Simulation summary

When a Be–Mg defect pair (Be_Si–Mg_Si) in 4H-CSi (P6_3mc) is calculated with HSE, the association energy (energy cost of separating the pair) for Be_Si^0 + Mg_Si^0 -> (Be_Si-Mg_Si)^0 is 0.77 eV, the association energy (energy cost of separating the pair) for Be_Si^- + Mg_Si^0 -> (Be_Si-Mg_Si)^- is 0.43 eV, the association energy (energy cost of separating the pair) for Be_Si^- + Mg_Si^- -> (Be_Si-Mg_Si)^2- is 0.01 eV and the association energy (energy cost of separating the pair) for Be_Si^2- + Mg_Si^- -> (Be_Si-Mg_Si)^3- is -0.37 eV.
When an Al–Ni defect pair (Al_Si–Ni_i) in diamond cubic Si is calculated with HSE, the association energy (energy cost of separating the pair) for Fermi energy at the valence band edge is 0.78 eV, the association energy (energy cost of separating the pair) for Fermi energy at mid-gap is 0.21 eV, the association energy (energy cost of separating the pair) for Fermi energy at the conduction band edge is 0.10 eV and the association energy (energy cost of separating the pair) for neutral pair from neutral constituents is 0.78 eV.